When NbMoGe$_2$Si$_2$ (Pm) (ε$_{biax}$ = +0.75% in the (001) plane) is calculated with DFT-r2SCAN, the volume is 16 Å³ per atom.

When Pb2CGe (P3m1) is calculated with DFT-PBEsol (remark: doubtful), the mean Fermi velocity is 4.199 10⁵ m/s.

We ran DFT-r2SCAN on Sc5GaN6 (P-6m2) and found that its bulk modulus is 173 GPa.

We ran DFT-PBE on tausonite (STO) (ε$_{biax}$ = +1% in the (001) plane) and found that its energy relative to the unstrained cell is 2.571 meV/atom and its mean in-plane stress, positive in tension is 3.285 GPa.

We ran DFT-PBE on EuCo$_2$Si$_2$ (I4/mmm) (-3% biaxial strain in (001), no Poisson relaxation) (remark: doubtful) and found that its density of states within about 0.2 eV of the Fermi level is 0.918 states/eV per atom and its spin polarisation near the Fermi level is 49.02 %.

When RbAu3S2 (C2/m) (-1.5% uniaxial strain along [010]) is calculated with DFT-PBE, the electron effective mass is 0.38 electron masses.

When LiRh$_2$Si$_2$ (P4/mbm) is calculated with MACE-MPA-0 (machine-learned potential), the volume is 14 Å³ per atom.

We ran DFT-PBEsol on Al4PAs3 (Cm) (-2.25% biaxial strain in the (001) plane) and found that its hole mass (harmonic mean over directions) is 0.344 m_e, its energy relative to the unstrained cell is 9.793 meV/atom and its mean in-plane stress, positive in tension is -3.161 GPa.

When K$_4$AgAuBi$_2$ (C2/m) (ε$_{biax}$ = -1% in the (100) plane) is calculated with PBE+D3(BJ), the hole mass (harmonic mean over directions) is 1.406 m_e, the energy relative to the unstrained cell is 0.626 meV/atom and the mean in-plane stress, positive in tension is -0.303 GPa.

We ran GFN1-xTB (tight binding) on ordered W$_{0.5}$Mo$_{0.5}$SSe (P$\bar{6}$m2) (ε_[1$\bar{1}$00] = +0.5%, uniaxial) (remark: doubtful: it relaxed to a cell whose proportions differ from the given one's by over 8%) and found that its electron effective mass is 0.82 electron masses.

We ran PET-MAD-S 1.6 (machine-learned potential) on Na$_2$In$_2$S$_3$ (C2/m) and found that its lowest optical phonon at the zone centre (negative if imaginary) is -66.43 cm⁻¹.

We ran DFT-r2SCAN on SnSi$_2$Ge$_3$ (Cm) (Imm2 ordered phase) and found that its energy relative to the Cc order is 2.992 meV/atom.

We ran PBE0+D3(BJ)-ATM on ordered Hf$_{0.5}$Zr$_{0.5}$O$_2$ (P$\bar{4}$m2) and found that its theoretical band gap is 6.7 eV.

Measurements on SiC (cubic, F-43m) find a smallest direct gap of 6.0 eV (300 K). When 2H-SiC (P63mc) is calculated with DFT-r2SCAN, the theoretical smallest direct gap is 4.431 eV.

When Sc$_2$Ru$_3$Ni$_3$C$_2$ (P$\bar{4}$m2) (ε$_{biax}$ = -2% in the (001) plane) is calculated with MACE-MPA-0 (machine-learned potential), the volume is 12 Å³ per atom.

We ran DFT (LDA) on a two-dimensional structure of TiS$_2$ (titanium disulfide) (with the lattice vectors of TiSe$_2$) and found that its electron affinity is 5.9 eV.